{"formula": "TaNi₇", "sg": "P6̄m2, hexagonal", "xc": "rVV10", "remark": "doubtful: the average over energy may be far from the value at the Fermi level itself, and can even change the other way", "DOS within ~0.2 eV of E_F [states/eV per atom]": 1.411}
{"formula": "AlIn2Sb3", "sg": "Imm2", "xc": "r2SCAN meta-GGA", "a-axis length [Å]": 5.977, "density [g/cm3]": 6.425, "mean nearest-neighbour (NN) spacing [Å]": 2.924}
{"formula": "C₁₄H₁₂N₂O₄", "sg": "P1̄, triclinic", "case": "under 1.5 GPa", "xc": "sX-LDA", "remark": "doubtful: the cell's symmetry or starting geometry may have kept it from a lower structure", "calculated E_gap [eV]": 3.16}
{"formula": "NbNi₄", "sg": "I4/m, tetragonal", "xc": "DFT-LDA", "ΔH_f [eV atom⁻¹]": -0.25}
{"formula": "Y₅ScSb₆", "sg": "C2/m, monoclinic", "case": "(001) biaxial strain, ε = -0.75%", "xc": "r2SCAN meta-GGA", "first-shell Sc bond distance (max.) [Å]": 3.010, "strain perpendicular to the (001) plane [%]": 0.666}
{"formula": "Ag₄La₃SbO₄S₄", "sg": "I4mm, tetragonal", "xc": "SevenNet-0 (machine-learned potential)", "ΔH_f [eV atom⁻¹]": -1.66}
{"formula": "YPt₂Si", "sg": "P6₃/mmc, hexagonal", "xc": "rMS-RPBEl", "DOS within ~0.2 eV of E_F [states/eV per atom]": 0.402}
{"formula": "TiFe₂Cd", "sg": "P4/mmm, tetragonal", "xc": "r2SCAN+rVV10", "remark": "doubtful", "total magnetic moment per atom [μB/atom]": 0.94}
{"formula": "Na₂HgSiSe₃Te", "sg": "Cm, monoclinic", "xc": "DFT (PBEsol)", "calculated E_g^dir [eV]": 0.905}
{"formula": "Mn2FeIn3", "sg": "P4/mmm", "xc": "r2SCAN meta-GGA", "DOS within ~0.4 eV of E_F [states/eV per atom]": 0.491, "degree of spin polarisation around E_F [%]": -19.15, "largest local spin magnetic moment μ_spin [Bohr magnetons]": 3.408}
{"formula": "ScAgNiGa", "sg": "P6̄m2, hexagonal", "xc": "PET-OMat-S (machine-learned potential)", "remark": "without LO-TO splitting", "top zone-centre optical mode [1/cm]": 251}
{"formula": "CsMnFeO₆", "sg": "P3̄1c, trigonal", "xc": "HSE06 hybrid DFT", "remark": "not the ground state", "total magnetic moment per atom [μB/atom]": 0.44}